With MVS, we obtain for Ca2Ta2O7 (Fd-3m) (+1% uniaxial strain along [110]) a m_e* of 0.73 m_0.
Calculations on Pb5SSe2Te2 (R3m) with MACE-MPA-0 (machine-learned potential) yield a polycrystalline transverse sound velocity of 1.660 km/s and a Debye characteristic temperature from elastic data of 174.2 K.